Calculated properties

When Mn diffusion along the Σ27 (115)[1-10] symmetric tilt grain boundary in fcc Cu is calculated with RPBE (remark: the same calculation in r2SCAN missed its lab check), the energy change on segregation from the lowest-energy site in bulk Cu (negative if energetically favourable) is -0.18 eV.